First-principles data

Formula  Space group  Case  Theory  Remark  Result
Al5C3N  P6_3mc, No. 186  -  HSE12s  -  theoretical direct band gap 2.461 eV
Cu4SSeTe2  P3m1, No. 156  -  HSE06  -  theoretical bandgap energy 0.0 eV
CdSnZn2Te4  I-4, No. 82  -  r2SCAN  -  average volume per atom 34 Å3/atom
SrPdF6  Fm-3m  +1% biaxial strain in the (001) plane  HSE06  -  lowest Γ-point phonon frequency excluding acoustic modes (imaginary reported as negative) -26.80 cm^-1
K3F2Cl  P-3m1, No. 164  -  PBEsol  -  effective mass of electrons 0.51 m0
ZnCdN12  P1, No. 1  -  r2SCAN  doubtful  ΔH_f 0.4 eV/atom
MgAgInSi  Cm, No. 8  -  r2SCAN  -  density of electronic states g(E) within roughly 0.2 eV on either side of the Fermi level 0.270 states/eV per atom; avg. Fermi velocity v_F 6.216 10⁵ m/s; direction-averaged Drude plasma frequency 4.420 eV; orientationally averaged ρλ figure of merit 20.52 10⁻¹⁶ Ω m²
TaSn2  I4/mcm, No. 140  -  sX-LDA  -  theoretical bandgap energy 0.0 eV